Calculated properties

Formula & Space group & Case & Functional & Remark & Result \\
\hline
Ca$_{2}$SF$_{2}$ & P$\bar{3}$m1 & under +1.5% shear between [0001] and [1$\bar{1}$00] & r2SCAN & - & lowest optical phonon at the zone centre (negative if imaginary) 155.6 cm⁻¹; mean electronic relative permittivity 3.174; long-wavelength refractive index (mean over directions) 1.782 \\
Sc$_{2}$Nb$_{2}$O$_{7}$ & C2/m & - & SOGGA & - & volume 13.5 Å³ per atom \\
Ti$_{5}$MoSi$_{2}$ & P$\bar{4}$m2 & - & PET-MAD-S 1.6 (machine-learned potential) & - & shear modulus (Hill average) 70.86 GPa; Young's modulus (Hill average) 181.6 GPa; elastic constant C11 219.7 GPa; elastic constant C12 99.52 GPa; elastic constant C13 82.26 GPa; elastic constant C33 280.4 GPa \\
HfTi5C3 & P31m & - & r2SCAN & - & formation energy -0.74 eV per atom \\
Mg$_{4}$RhCu & P4/mmm & - & PBEsol & - & resistivity times mean free path, ρλ (in the basal plane) 12.14 10⁻¹⁶ Ω m²; resistivity times mean free path, ρλ (along c) 15.14 10⁻¹⁶ Ω m²; Poisson's ratio (Hill average) 0.253; longitudinal speed of sound in a polycrystal 5.183 km/s; transverse speed of sound in a polycrystal 2.981 km/s; elastic Debye temperature 383.5 K \\
CuGaTe2 & Cm & - & r2SCAN & - & volume 27.5 Å³ per atom \\
Al$_{2}$PAs & P3m1 & P = 0.5 GPa & r2SCAN & - & volume 21.5 Å³ per atom \\
La$_{3}$O$_{4}$I & P4/mmm & - & SG4 & without LO-TO splitting & highest zone-center phonon frequency 508 cm⁻¹ \\
CaZn4Se4Te & Imm2 & +3% shear strain between [100] and [010] & mBJ & - & calculated band gap 2.35 eV \\
1T-vanadium ditelluride & - & (0001) biaxial strain, ε = -3% & LDA & - & net magnetic moment 0.12 μB per atom \\
Cr$_{4}$Ni & Fmmm & - & PBEsol & - & density of states within about 0.4 eV of the Fermi level 0.922 states/eV per atom \\
ZnCd3C4N8 & R-3m & - & PBEsol & - & mean electronic relative permittivity 4.658; long-wavelength refractive index (mean over directions) 2.158; birefringence (extraordinary less ordinary index) 0.754 \\